DFT results

Compound & Space group & System & Theory & Result \\
\hline
Ti$_{2}$CoNiGe$_{2}$ & Pmn2$_{1}$ & +2.4% biaxial strain in the (001) plane & DFT-PBE & cell volume per atom 14.3 A^3/atom \\
LiAl$_{2}$ & Fm$\bar{3}$m & - & MS2 & enthalpy of formation 0.21 eV/atom \\
TaNbO$_{5}$ & Pm & +1% uniaxial strain along [001] & DFT (LDA) & reciprocal of the direction-averaged inverse hole effective mass 1.948 m_e; energy relative to the unstrained structure 0.585 meV per atom; axial stress under uniaxial loading (tensile positive) 1.505 GPa \\
MAX-phase Mo$_{2}$GaC & - & -0.75% biaxial strain in the (0001) plane & PET-OMat-S (machine-learned potential) & cell volume per atom 13.3 A^3/atom \\
TlGaSSe & - & sheet & PBE+D3(BJ) & computed band gap E$_{g}$ 0.41 eV \\
MnBi$_{2}$Se$_{4}$ & - & sheet & LDA+U & largest atomic spin magnetic moment 4.478 Bohr magnetons \\
TaNb$_{3}$O$_{8}$ & C2/m & at 10 GPa & DFT-PBEsol & cell volume per atom 11.2 A^3/atom \\
Ag$_{2}$Cd & I4/mmm & +1.5% biaxial strain in the (001) plane & DFT-PBEsol & cell volume per atom 17.9 A^3/atom \\